Computed values

Hg2Cd3S4Te (Imm2) | DFT (r2SCAN) | V/N: 27.4 Å^3/atom
ZrTi2HfO (P4/mmm) | DFT-PBEsol | V/N: 15.8 Å^3/atom